| formula | space group | method | calculated smallest direct gap [eV] |
|---|---|---|---|
| ordered LiNbSe1.5S0.5 | P3m1 | PBEsol | 1.207 |